Computed values

We ran TM on Cd2InVAs4 [I-4, tetragonal] (ε_biax = -0.75% in the (001) plane) and found that its density of states within about 0.2 eV of the Fermi level is 0.129 states/eV per atom.

When Sn3InN [Pm-3m, cubic] is calculated with MS2, the density of states within about 0.2 eV of the Fermi level is 0.499 states/eV per atom.

When Sn2S3Te [P3m1] (+3% uniaxial strain along [1-100]) is calculated with LDA (VWN), the density of states within about 0.2 eV of the Fermi level is 0.263 states/eV per atom.

We ran optB88-vdW on Au3TaTe4 [P-42m, tetragonal] ((001) plane strained biaxially by +2%, remaining dimensions unchanged) and found that its density of states within about 0.2 eV of the Fermi level is 0.107 states/eV per atom.

When Mn2Ge [P63/mmc] (+0.75% biaxial strain in the (0001) plane) is calculated with optPBE-vdW, the density of states within about 0.2 eV of the Fermi level is 0.964 states/eV per atom, the spin polarisation near the Fermi level is -16.20 % and the largest spin moment on one atom is 2.212 μB.

We ran SCAN+rVV10 on ZrHg2Sb [I-4m2, tetragonal] (ε_biax = -0.8% in the (001) plane) and found that its density of states within about 0.2 eV of the Fermi level is 0.437 states/eV per atom, its mean Fermi velocity is 5.112 10⁵ m/s, its energy relative to the unstrained cell is 1.420 meV/atom and its mean in-plane stress, positive in tension is -1.389 GPa.

When FeCo2Sn [P4/mmm] is calculated with DFT (LDA) (remark: doubtful: it relaxed to a cell whose proportions differ from the given one's by over 8%), the density of states within about 0.2 eV of the Fermi level is 1.222 states/eV per atom, the mean Fermi velocity is 1.696 10⁵ m/s, the spin polarisation near the Fermi level is -74.15 %, the largest spin moment on one atom is 2.443 μB, the magnetocrystalline anisotropy (positive for an easy axis) is -0.011 meV/atom and the magnetocrystalline anisotropy per volume (positive for an easy axis) is -0.141 MJ/m³.

We ran DFT-PBEsol on ScNiBi2 [P4/nmm, tetragonal] (under 1.5 GPa) and found that its density of states within about 0.2 eV of the Fermi level is 0.625 states/eV per atom.

When Sc2Nb2Fe2SiGe3 [Cm, monoclinic] is calculated with DFT-HSE06, the density of states within about 0.2 eV of the Fermi level is 0.446 states/eV per atom.

We ran DFT-PBEsol on A15 Mo3Sn and found that its density of states within about 0.2 eV of the Fermi level is 0.552 states/eV per atom.

We ran r²SCAN+SOC on Ni3Sb2 [Ibam, orthorhombic] (ε_biax = +1% in the (001) plane) and found that its density of states within about 0.2 eV of the Fermi level is 0.444 states/eV per atom.

We ran TM on Pd2CuIn [P4/mmm, tetragonal] and found that its density of states within about 0.2 eV of the Fermi level is 0.217 states/eV per atom and its mean Fermi velocity is 6.152 10⁵ m/s.